{"formula": "hydroxylated (101) face of α-cristobalite SiO2 with 4.9 OH nm⁻² present as single silanols", "case": "loss peak (mostly the O-H stretch of hydrogen-bonded OH bonded to Si) in the infrared difference spectrum (after less before, reacting groups only, field normal to the surface, 20 cm-1 line width) of the step O-Ru(C5H5)* + H2O → O-Ru(OH)* + CpH (earlier: RuCp2 binds at O-H and loses Cp as CpH), in-plane cell area of 1.6 nm²", "xc": "r²SCAN+rVV10", "remark": "such values missed their lab check in r2SCAN+rVV10; the product may have lower forms", "ν̃_harm [cm⁻¹]": 3530}
{"formula": "cubic Sc2O3", "sg": "Ia-3", "case": "N on O's site next to N on O's site, charge +2, C2 symmetry, local vibrational mode: the only one, mainly a stretch of N-N", "xc": "HSE06 at r²SCAN's lattice", "remark": "its lab check passed, but had no case like this", "ν_harm [cm⁻¹]": 1537}
{"formula": "Ru(0001) (clean)", "case": "band of the Al-C stretch of CH3 bonded to Al (one mode per cell) at the reacting site before the step AlMe2* → AlMe* + Me* (earlier: AlMe3 monomer dissociates at its bond to Me), in-plane cell area of 1.0 nm²", "xc": "PBEsol", "remark": "such values missed their lab check in r2SCAN+rVV10; one Me had left the Al atom beforehand, which the equation doesn't show; other bonds also changed, which the equation doesn't show", "ν̃_harm [cm⁻¹]": 646}
{"formula": "diamond (C)", "case": "interstitial carbon (C_i), charge -2, Cs symmetry, local vibrational mode: the 2nd highest of 3 found about its light atoms", "xc": "HSE06 at r²SCAN's lattice", "remark": "the structure may be metastable in r2SCAN", "ν_harm [cm⁻¹]": 1618}
{"formula": "Ir(111) (clean)", "case": "band of the C-C stretch of CH bonded to two C and Co (mixed with the bend of CH bonded to two C and Co; the higher in wavenumber of 2 such; 2 modes per cell) at the reacting site after the step CoCp(CO)2 → Co(C5H5)(CO)* + CO*, in-plane cell area of 1.0 nm²", "xc": "PBEsol", "remark": "such values missed their lab check in r2SCAN+rVV10; the product may have lower forms", "intensity-weighted mean harmonic frequency [cm⁻¹]": 1353}
{"formula": "amorphous InGaZnO4 with 6.9 OH per nm²", "case": "band of the wag of SiH2 bonded to N and O (one mode per cell) at the reacting site before the step O-SiH2(NHtBu)* + H2O → O-SiH2(OH)* + tBuNH2 (earlier: SiH2(NHtBu)2 binds at O-H and loses NHtBu as tBuNH2), 1.2 nm² cell", "xc": "r²SCAN+rVV10", "remark": "such values missed their lab check in r2SCAN+rVV10; one small patch, and a learned potential made the glass", "ν̃_harm [cm⁻¹]": 916}
{"formula": "β-Si3N4(0001) with 6.0 NH2 and 6.0 NH per nm²", "case": "band of the scissor of NH2 bonded to Hf (2 modes per cell) at the reacting site after the step N-Hf(NH2)(NMe2)2* + NH3 → N-Hf(NH2)2(NMe2)* + HNMe2 (earlier: Hf(NMe2)4 binds at N-H and loses NMe2 as HNMe2, then NH3 replaces the grafted group's NMe2 with NH2, releasing HNMe2), 1.5 nm² cell", "xc": "r²SCAN+rVV10", "remark": "such values missed their lab check in r2SCAN+rVV10; the product may have lower forms", "intensity-weighted mean harmonic frequency [cm⁻¹]": 1539, "ω_harm (D in place of H) [cm⁻¹]": 1143}
{"formula": "hydroxylated m-HfO2(001) with 7.6 bridging OH/nm²", "case": "band of the Hf-Cl stretch of Cl bonded to Hf (the higher in wavenumber of 2 such; one mode per cell) at the reacting site before the step O-H* + O-HfCl3* → (O)2HfCl2* + HCl (earlier: HfCl4 binds at O-H and loses Cl as HCl; one surface proton had also moved), in-plane cell area of 1.1 nm²", "xc": "r²SCAN+rVV10", "remark": "such values missed their lab check in r2SCAN+rVV10", "ν̃_harm [cm⁻¹]": 345, "ω_harm (D in place of H) [cm⁻¹]": 345}
{"formula": "InP", "case": "complex of selenium on the phosphorus site and a phosphorus antisite on the indium site (Se_P–P_In), charge +1, C3v symmetry, local vibrational mode: the highest of 5, 2-fold degenerate", "xc": "RPBE at r²SCAN's lattice", "harmonic mode frequency ω (64-site supercell, Brillouin zone sampled at one point) [cm⁻¹]": 387}
{"formula": "AlAs", "case": "complex of silicon on the aluminum site and beryllium on the aluminum site (Si_Al–Be_Al), charge 0, Cs symmetry, local vibrational mode: the 3rd highest of 3", "xc": "HSE06 at r²SCAN's lattice", "remark": "may lie within the host's longitudinal optical band", "harmonic mode frequency ω (64-site supercell, Brillouin zone sampled at one point) [cm⁻¹]": 426}
{"formula": "AlN", "case": "complex of interstitial nitrogen and interstitial nitrogen (N_i–N_i), charge +2, Cs symmetry, local vibrational mode: the 2nd highest of 4, shared by the defect's N and N", "xc": "HSE06 at r²SCAN's lattice", "ν_harm [cm⁻¹]": 1398}
{"formula": "BN", "sg": "F-43m", "case": "interstitial B, charge -1, Cs but nearly C2v symmetry, local vibrational mode: the highest of 3, mainly a stretch of N-B", "xc": "RPBE at r²SCAN's lattice", "ν_harm [cm⁻¹]": 1667}
{"formula": "Mo(110) (clean)", "case": "band of the bend of CH bonded to two C and two Mo (mixed with the C-C stretch of CH bonded to two C and Mo; C-C stretch of CH bonded to two C and two Mo; the 2nd highest in wavenumber of 7 such; one mode per cell) at the reacting site after the step RuCp2 → Ru(C5H5)* + C5H5*, in-plane cell area of 1.1 nm²", "xc": "PBEsol", "remark": "such values missed their lab check in r2SCAN+rVV10; the product may have lower forms", "ν̃_harm [cm⁻¹]": 1250}
{"formula": "H–Si(100)(2×1) with one Si–H bond per dimer atom", "case": "band of the antisymmetric deformation of CH3 bonded to C (12 modes per cell) at the reacting site after the step Si-H* + Mo(NtBu)2(NMe2)2 → Si-Mo(NtBu)2(NMe2)* + HNMe2, in-plane cell area of 1.2 nm²", "xc": "rev-vdW-DF2", "remark": "the product may have lower forms", "intensity-weighted mean harmonic frequency [cm⁻¹]": 1435}
{"formula": "bare (110) surface of GaAs", "case": "band of the rock of CH3 bonded to N (the lower in wavenumber of 2 such; 3 modes per cell) at the reacting site after the step SiMe3(NMe2) → SiMe3* + NMe2*, in-plane cell area of 1.4 nm²", "xc": "PBEsol", "remark": "the product may have lower forms", "intensity-weighted mean harmonic frequency [cm⁻¹]": 1061}
{"formula": "GaP", "case": "complex of a hydrogen interstitial defect and nitrogen on the phosphorus site (H_i–N_P), charge 0, C3v symmetry, local vibrational mode: the 3rd highest of 4, 2-fold degenerate", "xc": "HSE06 at r²SCAN's lattice", "harmonic mode frequency ω (64-site supercell, Brillouin zone sampled at one point) [cm⁻¹]": 486}
{"formula": "GaN", "case": "complex of manganese on the gallium site and boron on the gallium site (Mn_Ga–B_Ga), charge +2, Cs symmetry, local vibrational mode: the 8th highest of 8 found about its light atoms, in a phonon gap", "xc": "r2SCAN", "remark": "its lab check passed, but had no case like this", "ν_harm [cm⁻¹]": 419, "ω_harm (defect B: ¹¹B → ¹⁰B) [cm⁻¹]": 423}
{"formula": "hydroxylated α-Al2O3(0001), with 15.3 bridging OH per nm²", "case": "band of the antisymmetric deformation of CH3 bonded to Al (4 modes per cell) at the reacting site after the step O-SiMe3* + AlMe3 → O-AlMe2* + SiMe4 (earlier: SiMe3(NMe2) binds at O-H and loses NMe2 as HNMe2), 1.4 nm² cell", "xc": "r²SCAN+rVV10", "remark": "such values missed their lab check in r2SCAN+rVV10; the product may have lower forms", "intensity-weighted mean harmonic frequency [cm⁻¹]": 1466, "ω_harm (D in place of H) [cm⁻¹]": 1058}
{"formula": "bare W(110)", "case": "band of the C-H stretch of CH3 bonded to N (the higher in wavenumber of 2 such; 2 modes per cell) at the reacting site after the step SiMe3(NMe2) → SiMe3* + NMe2*, 1.1 nm² cell", "xc": "rev-vdW-DF2", "remark": "such values missed their lab check in r2SCAN+rVV10; the product may have lower forms", "intensity-weighted mean harmonic frequency [cm⁻¹]": 2894}
{"formula": "zinc-blende ZnS", "sg": "F-43m", "case": "complex of a hydrogen interstitial defect and a hydrogen interstitial defect (H_i–H_i), charge 0, D2d symmetry, local vibrational mode: the 3rd highest of 4, mainly a rattling of the whole H2 molecule", "xc": "RPBE at r²SCAN's lattice", "harmonic mode frequency ω (64-site supercell, Brillouin zone sampled at one point) [cm⁻¹]": 652}
{"formula": "3C-SiC", "sg": "F-43m", "case": "nitrogen interstitial defect (N_i), 3C polytype, charge 0, C2v symmetry, local vibrational mode: the 2nd highest of 4, mostly of atoms other than the defect's N", "xc": "PBEsol at r²SCAN's lattice", "ν_harm [cm⁻¹]": 1021}
{"formula": "clean Si0.5Ge0.5(001)-2×1 slab", "case": "band of the bend of SiH bonded to two Ge and Si (the higher in wavenumber of 2 such; one mode per cell) at the reacting site after the step BH3(g) → BH2* + H* (at the two atoms of one dimer (bare Si and bare Si)), in-plane cell area of 2.5 nm²", "xc": "rev-vdW-DF2", "remark": "the product may have lower forms", "ν̃_harm [cm⁻¹]": 586}
{"formula": "clean Si0.25Ge0.75(001)-2×1 slab", "case": "band of the Si-Si stretch of SiH3 bonded to Si (mixed with the motion of the slab's own bonds; one mode per cell) at the reacting site after the step Si2H6(g) → Si2H5* + H* (at the two atoms of one dimer (bare Si and bare Si)), in-plane cell area of 2.5 nm²", "xc": "rev-vdW-DF2", "remark": "the product may have lower forms", "ν̃_harm [cm⁻¹]": 394}
{"formula": "CdTe", "case": "complex of a hydrogen interstitial defect and a hydrogen interstitial defect (H_i–H_i), charge 0, D2d symmetry, local vibrational mode: the 5th highest of 5, a hindered rotation of H2, far from harmonic, degenerate", "xc": "r2SCAN", "ν_harm [cm⁻¹]": 169}